Computed values

We ran OFR2 on WC-type MoC and found that its density of states N(E) averaged over approximately EF ± 0.4 eV is 0.228 states/eV per atom.
We ran HSE06 hybrid DFT on monoclinic Y3GeTe2 in C2/m and found that its density of states N(E) averaged over approximately EF ± 0.4 eV is 0.288 states/eV per atom.